compound & method & remark & rate constant k$_{hop}$(25 °C) per path, easiest direction [s⁻¹] & rate constant k$_{hop}$(100 °C) per path, easiest direction [s⁻¹] & rate constant k$_{hop}$(250 °C) per path, easiest direction [s⁻¹] & rate constant k$_{hop}$(400 °C) per path, easiest direction [s⁻¹] \\
\hline
isolated Na adatom on Mo(110) & transition-state theory on PBEsol with r2SCAN+rVV10's prefactor & the same calculation in r2SCAN+rVV10 missed its lab check on barriers; only a scale, as the barrier is under 3 kT & 2.4e+11 & 3.3e+11 & 4.7e+11 & 5.8e+11 \\